{"compound": "FeNi2Ga", "space_group": "P4/mmm", "system": "at a pressure of 5 GPa", "method": "mTASK", "density of states within about 0.2 eV of the Fermi level [states/eV per atom]": 0.350, "mean Fermi velocity [10⁵ m/s]": 5.127, "spin polarisation near the Fermi level [%]": -5.80, "largest spin moment on one atom [μB]": 3.017}
{"compound": "TaMo3", "space_group": "Fm-3m", "method": "PBEsol", "density of states within about 0.2 eV of the Fermi level [states/eV per atom]": 0.474, "mean Fermi velocity [10⁵ m/s]": 7.184, "shear modulus (Hill average) [GPa]": 115.7, "Young's modulus (Hill average) [GPa]": 303.0, "elastic constant C11 [GPa]": 467.8, "elastic constant C12 [GPa]": 164.2}
{"compound": "D019 MoIr3", "system": "+1.5% [1-100] uniaxial strain", "method": "r2SCAN", "density of states within about 0.2 eV of the Fermi level [states/eV per atom]": 0.589, "energy relative to the unstrained cell [meV/atom]": 5.087, "uniaxial stress, positive in tension [GPa]": 7.663}
{"compound": "CrV2MoN4", "space_group": "P-3m1", "system": "ε_biax = +2% in the (0001) plane, all other strains zero", "method": "PBEsol", "density of states within about 0.2 eV of the Fermi level [states/eV per atom]": 0.401, "energy relative to the unstrained cell [meV/atom]": 16.97, "mean in-plane stress, positive in tension [GPa]": 15.39}